Calculated properties

| compound | space group | system | theory | remark | initial-state La 3d binding-energy shift from the perfect crystal (one atom 3.7 Å from the defect's centre, the 3rd highest in value of 3 sorts there) [eV] | initial-state La 3d binding-energy shift from the perfect crystal (mean over 3 atoms 3.7 Å from the defect's centre, the 2nd highest in value of 3 sorts there) [eV] | initial-state La 3d binding-energy shift from the perfect crystal (mean over 2 atoms 3.7 Å from the defect's centre, the highest in value of 3 sorts there) [eV] | initial-state La 3d binding-energy shift from the perfect crystal (mean over 2 atoms 3.8 Å from the defect's centre) [eV] |
|---|---|---|---|---|---|---|---|---|
| hexagonal La2O3 | P-3m1 | Zr on La's site, charge +1 | r²SCAN | such values missed their lab check, which had only other elements | -0.01 | 0.08 | 0.20 | 0.26 |